Calculated properties

- ThGeO4 [I41/amd]: Boltzmann equation in r²SCAN off-diagonal fraction κ<sub>OD</sub>/κ<sub>L</sub> at 300 K (BTE, r2SCAN) 3.00 %, r2SCAN Boltzmann-transport lattice thermal conductivity anisotropy (highest/lowest direction) at 300 K 1.15, lowest directional κ<sub>L</sub> at 300 K (r2SCAN, phonon BTE) 10.69 W/(m·K), mean relative phonon linewidth at 300 K (BTE, r2SCAN) 1.30 %, BTE-calculated mean phonon thermal conductivity κ<sub>ph</sub> at 300 K using the r²SCAN functional 11.22 W/(m·K)
- orthorhombic YWN<sub>2</sub> [#62]: Boltzmann equation in r²SCAN off-diagonal fraction κ<sub>OD</sub>/κ<sub>L</sub> at 300 K (BTE, r2SCAN) 0.84 %, mean relative phonon linewidth at 300 K (r2SCAN) 0.5 %
- parsonsite (Pb<sub>2</sub>UO<sub>2</sub>(PO<sub>4</sub>)<sub>2</sub>): Boltzmann equation in r²SCAN off-diagonal fraction κ<sub>OD</sub>/κ<sub>L</sub> at 300 K (BTE, r2SCAN) 26.69 %, r2SCAN Boltzmann-transport lattice thermal conductivity anisotropy (highest/lowest direction) at 300 K 1.49, lowest directional κ<sub>L</sub> at 300 K (r2SCAN, phonon BTE) 0.87 W/(m·K), mean relative phonon linewidth at 300 K (BTE, r2SCAN) 3.66 %, r2SCAN direction-averaged lattice thermal conductivity κ<sub>L</sub> at 300 K 1.05 W/(m·K)
- tetragonal CdAs<sub>2</sub> [#98]: Boltzmann equation in r²SCAN off-diagonal fraction κ<sub>OD</sub>/κ<sub>L</sub> at 300 K (BTE, r2SCAN) 2.63 %, r2SCAN Boltzmann-transport lattice thermal conductivity anisotropy (highest/lowest direction) at 300 K 1.87, lowest directional κ<sub>L</sub> at 300 K (r2SCAN, phonon BTE) 2.66 W/(m·K), mean relative phonon linewidth at 300 K (BTE, r2SCAN) 1.96 %, r2SCAN direction-averaged lattice thermal conductivity κ<sub>L</sub> at 300 K 3.4 W/(m·K)
- chalcopyrite LiInTe<sub>2</sub>: Boltzmann equation in r²SCAN off-diagonal fraction κ<sub>OD</sub>/κ<sub>L</sub> at 300 K (BTE, r2SCAN) 1.30 %, r2SCAN Boltzmann-transport lattice thermal conductivity anisotropy (highest/lowest direction) at 300 K 1.38, lowest directional κ<sub>L</sub> at 300 K (r2SCAN, phonon BTE) 4.63 W/(m·K), mean relative phonon linewidth at 300 K (BTE, r2SCAN) 1.28 %, BTE-calculated mean phonon thermal conductivity κ<sub>ph</sub> at 300 K using the r²SCAN functional 5.21 W/(m·K)
- monoclinic Rb<sub>6</sub>AlSb<sub>3</sub> [#11]: Boltzmann equation in r²SCAN off-diagonal fraction κ<sub>OD</sub>/κ<sub>L</sub> at 300 K (BTE, r2SCAN) 42.23 %, r2SCAN Boltzmann-transport lattice thermal conductivity anisotropy (highest/lowest direction) at 300 K 1.32, lowest directional κ<sub>L</sub> at 300 K (r2SCAN, phonon BTE) 0.27 W/(m·K), mean relative phonon linewidth at 300 K (BTE, r2SCAN) 5.30 %, r2SCAN direction-averaged lattice thermal conductivity κ<sub>L</sub> at 300 K 0.30 W/(m·K)
- monoclinic Ba<sub>3</sub>Zn<sub>2</sub>P<sub>4</sub> [#12]: Boltzmann equation in r²SCAN+rVV10 off-diagonal fraction κ<sub>OD</sub>/κ<sub>L</sub> at 300 K (BTE, r2SCAN) 4.58 %, mean relative phonon linewidth at 300 K (BTE, r2SCAN) 2.54 %
- Cu2ZnGeTeS3 [Cm]: Boltzmann equation in r²SCAN off-diagonal fraction κ<sub>OD</sub>/κ<sub>L</sub> at 300 K (BTE, r2SCAN) 1.76 %, r2SCAN Boltzmann-transport lattice thermal conductivity anisotropy (highest/lowest direction) at 300 K 1.25, lowest directional κ<sub>L</sub> at 300 K (r2SCAN, phonon BTE) 5.88 W/(m·K), mean relative phonon linewidth at 300 K (r2SCAN) 2.8 %, BTE-calculated mean phonon thermal conductivity κ<sub>ph</sub> at 300 K using the r²SCAN functional 6.52 W/(m·K)
- hexagonal Li<sub>3</sub>P [#194]: Boltzmann equation in r²SCAN+rVV10 (remark: relaxed again to a volume 11% larger than its try's) off-diagonal fraction κ<sub>OD</sub>/κ<sub>L</sub> at 300 K (BTE, r2SCAN) 13.27 %, r2SCAN Boltzmann-transport lattice thermal conductivity anisotropy (highest/lowest direction) at 300 K 1.07, lowest directional κ<sub>L</sub> at 300 K (r2SCAN, phonon BTE) 3.51 W/(m·K), mean relative phonon linewidth at 300 K (BTE, r2SCAN) 5.63 %, BTE-calculated mean phonon thermal conductivity κ<sub>ph</sub> at 300 K using the r²SCAN functional 3.69 W/(m·K)
- zinc-blende MgSe [#216]: Boltzmann equation in r²SCAN off-diagonal fraction κ<sub>OD</sub>/κ<sub>L</sub> at 300 K (BTE, r2SCAN) 0.65 %, r2SCAN Boltzmann-transport lattice thermal conductivity anisotropy (highest/lowest direction) at 300 K 1.00, lowest directional κ<sub>L</sub> at 300 K (r2SCAN, phonon BTE) 26.86 W/(m·K), mean relative phonon linewidth at 300 K (BTE, r2SCAN) 0.75 %, r2SCAN direction-averaged lattice thermal conductivity κ<sub>L</sub> at 300 K 26.9 W/(m·K)
- Cu2InAlO4 [P-3m1]: Boltzmann equation in r²SCAN off-diagonal fraction κ<sub>OD</sub>/κ<sub>L</sub> at 300 K (BTE, r2SCAN) 2.00 %, r2SCAN Boltzmann-transport lattice thermal conductivity anisotropy (highest/lowest direction) at 300 K 1.77, lowest directional κ<sub>L</sub> at 300 K (r2SCAN, phonon BTE) 12.07 W/(m·K), mean relative phonon linewidth at 300 K (BTE, r2SCAN) 2.00 %, r2SCAN direction-averaged lattice thermal conductivity κ<sub>L</sub> at 300 K 15.2 W/(m·K)
- Ag2BeSiS4 [I-4]: Boltzmann equation in r²SCAN off-diagonal fraction κ<sub>OD</sub>/κ<sub>L</sub> at 300 K (BTE, r2SCAN) 13.74 %, r2SCAN Boltzmann-transport lattice thermal conductivity anisotropy (highest/lowest direction) at 300 K 1.24, lowest directional κ<sub>L</sub> at 300 K (r2SCAN, phonon BTE) 1.21 W/(m·K), mean relative phonon linewidth at 300 K (BTE, r2SCAN) 3.66 %, r2SCAN direction-averaged lattice thermal conductivity κ<sub>L</sub> at 300 K 1.4 W/(m·K)
- rhombohedral HgCd<sub>4</sub>Te<sub>5</sub> [#160]: Boltzmann equation in r²SCAN+rVV10 off-diagonal fraction κ<sub>OD</sub>/κ<sub>L</sub> at 300 K (BTE, r2SCAN) 8.47 %, r2SCAN Boltzmann-transport lattice thermal conductivity anisotropy (highest/lowest direction) at 300 K 1.48, lowest directional κ<sub>L</sub> at 300 K (r2SCAN, phonon BTE) 0.99 W/(m·K), mean relative phonon linewidth at 300 K (BTE, r2SCAN) 4.67 %, isotropically averaged lattice contribution to the thermal conductivity at 300 K (vdW-corrected r2SCAN) 1.3 W/(m·K)
- orthorhombic Cs<sub>2</sub>Sn<sub>2</sub>O<sub>3</sub> [#62]: Boltzmann equation in r²SCAN+rVV10 off-diagonal fraction κ<sub>OD</sub>/κ<sub>L</sub> at 300 K (BTE, r2SCAN) 12.88 %, mean relative phonon linewidth at 300 K (BTE, r2SCAN) 4.02 %, BTE-calculated mean phonon thermal conductivity κ<sub>ph</sub> at 300 K using the r²SCAN functional 1.11 W/(m·K)
- monoclinic In<sub>3</sub>GaN<sub>4</sub> [#8]: Boltzmann equation in r²SCAN off-diagonal fraction κ<sub>OD</sub>/κ<sub>L</sub> at 300 K (BTE, r2SCAN) 0.00 %, r2SCAN Boltzmann-transport lattice thermal conductivity anisotropy (highest/lowest direction) at 300 K 1.20, lowest directional κ<sub>L</sub> at 300 K (r2SCAN, phonon BTE) 52.48 W/(m·K), mean relative phonon linewidth at 300 K (BTE, r2SCAN) 0.30 %, BTE-calculated mean phonon thermal conductivity κ<sub>ph</sub> at 300 K using the r²SCAN functional 57.31 W/(m·K)
- Ge5Te6 [R-3m]: Boltzmann equation in r²SCAN+rVV10 off-diagonal fraction κ<sub>OD</sub>/κ<sub>L</sub> at 300 K (BTE, r2SCAN) 16.96 %, mean fractional phonon linewidth ⟨Γ/ω⟩ at T = 300 K from vdW-corrected r²SCAN 2.4 %
- chalcopyrite CdSiAs2 [I-42d]: Boltzmann equation in r²SCAN off-diagonal fraction κ<sub>OD</sub>/κ<sub>L</sub> at 300 K (BTE, r2SCAN) 2.00 %, r2SCAN Boltzmann-transport lattice thermal conductivity anisotropy (highest/lowest direction) at 300 K 1.12, lowest directional κ<sub>L</sub> at 300 K (r2SCAN, phonon BTE) 7.15 W/(m·K), mean relative phonon linewidth at 300 K (BTE, r2SCAN) 1.00 %, BTE-calculated mean phonon thermal conductivity κ<sub>ph</sub> at 300 K using the r²SCAN functional 7.71 W/(m·K), average lattice thermal conductivity at 300 K for a grain size of 20 nm (r2SCAN) 1.65 W/(m·K)
- monoclinic CuAlTeSe [#9]: Boltzmann equation in r²SCAN off-diagonal fraction κ<sub>OD</sub>/κ<sub>L</sub> at 300 K (BTE, r2SCAN) 1.27 %, r2SCAN Boltzmann-transport lattice thermal conductivity anisotropy (highest/lowest direction) at 300 K 1.17, lattice thermal conductivity along the least conductive direction at 300 K (r2SCAN) 6.10 W/(m·K), mean relative phonon linewidth at 300 K (BTE, r2SCAN) 1.55 %, BTE-calculated mean phonon thermal conductivity κ<sub>ph</sub> at 300 K using the r²SCAN functional 6.57 W/(m·K)
- orthorhombic Mg<sub>3</sub>WN<sub>4</sub> [#31]: Boltzmann equation in r²SCAN off-diagonal fraction κ<sub>OD</sub>/κ<sub>L</sub> at 300 K (BTE, r2SCAN) 0.62 %, r2SCAN Boltzmann-transport lattice thermal conductivity anisotropy (highest/lowest direction) at 300 K 1.30, lattice thermal conductivity along the least conductive direction at 300 K (r2SCAN) 31.3 W/(m·K), mean relative phonon linewidth at 300 K (BTE, r2SCAN) 0.65 %, BTE-calculated mean phonon thermal conductivity κ<sub>ph</sub> at 300 K using the r²SCAN functional 36.69 W/(m·K)
- rhombohedral La<sub>3</sub>ScO<sub>6</sub> [#148]: Boltzmann equation in r²SCAN off-diagonal fraction κ<sub>OD</sub>/κ<sub>L</sub> at 300 K (BTE, r2SCAN) 7.85 %, r2SCAN Boltzmann-transport lattice thermal conductivity anisotropy (highest/lowest direction) at 300 K 1.14, lowest directional κ<sub>L</sub> at 300 K (r2SCAN, phonon BTE) 4.91 W/(m·K), mean relative phonon linewidth at 300 K (r2SCAN) 2.7 %, BTE-calculated mean phonon thermal conductivity κ<sub>ph</sub> at 300 K using the r²SCAN functional 5.35 W/(m·K)
- triclinic PtSi<sub>3</sub>P<sub>2</sub> [#1]: Boltzmann equation in r²SCAN off-diagonal fraction κ<sub>OD</sub>/κ<sub>L</sub> at 300 K (BTE, r2SCAN) 0.20 %, r2SCAN Boltzmann-transport lattice thermal conductivity anisotropy (highest/lowest direction) at 300 K 1.19, lowest directional κ<sub>L</sub> at 300 K (r2SCAN, phonon BTE) 25.43 W/(m·K), mean relative phonon linewidth at 300 K (BTE, r2SCAN) 0.34 %, BTE-calculated mean phonon thermal conductivity κ<sub>ph</sub> at 300 K using the r²SCAN functional 28.26 W/(m·K), average lattice thermal conductivity at 300 K for a grain size of 20 nm (r2SCAN) 3.29 W/(m·K)
- monoclinic SiPN<sub>3</sub> [#4]: Boltzmann equation in r²SCAN off-diagonal fraction κ<sub>OD</sub>/κ<sub>L</sub> at 300 K (BTE, r2SCAN) 0.10 %, r2SCAN Boltzmann-transport lattice thermal conductivity anisotropy (highest/lowest direction) at 300 K 1.12, lowest directional κ<sub>L</sub> at 300 K (r2SCAN, phonon BTE) 105.97 W/(m·K), mean relative phonon linewidth at 300 K (BTE, r2SCAN) 0.33 %, r2SCAN direction-averaged lattice thermal conductivity κ<sub>L</sub> at 300 K 112.5 W/(m·K)
- andalusite (Al<sub>2</sub>SiO<sub>5</sub>): Boltzmann equation in r²SCAN+rVV10 off-diagonal fraction κ<sub>OD</sub>/κ<sub>L</sub> at 300 K (BTE, r2SCAN) 5.92 %, r2SCAN Boltzmann-transport lattice thermal conductivity anisotropy (highest/lowest direction) at 300 K 2.01, lowest directional κ<sub>L</sub> at 300 K (r2SCAN, phonon BTE) 8.10 W/(m·K), mean relative phonon linewidth at 300 K (BTE, r2SCAN) 1.43 %, BTE-calculated mean phonon thermal conductivity κ<sub>ph</sub> at 300 K using the r²SCAN functional 13.02 W/(m·K), orientationally averaged lattice contribution to the thermal conductivity for a crystallite size of 20 nm at 300 K (vdW-corrected r2SCAN) 4.86 W/(m·K) [experimental value: thermal conductivity 7.58 W/(m K) (andalusite, 293 K)]
- orthorhombic Zn<sub>3</sub>Hf<sub>2</sub>O<sub>7</sub> [#36]: Boltzmann equation in r²SCAN off-diagonal fraction κ<sub>OD</sub>/κ<sub>L</sub> at 300 K (BTE, r2SCAN) 17.00 %, r2SCAN Boltzmann-transport lattice thermal conductivity anisotropy (highest/lowest direction) at 300 K 1.06, lattice thermal conductivity along the least conductive direction at 300 K (r2SCAN) 3.28 W/(m·K), mean relative phonon linewidth at 300 K (BTE, r2SCAN) 3.02 %, BTE-calculated mean phonon thermal conductivity κ<sub>ph</sub> at 300 K using the r²SCAN functional 3.39 W/(m·K)